| formula | space group | system | method | result |
|---|---|---|---|---|
| TiZrTe₄ | P2/m | point defect Sn_Ti, sublattice concentration 1/4 | MS1 | DOS near EF (about ±0.4 eV) 0.349 states/eV per atom |
| MnScF₅ | C2/c | point defect Fᵢ⁰, 28-site supercell | DFT (r2SCAN) | maximum atomic displacement in the host lattice 1.773 Å |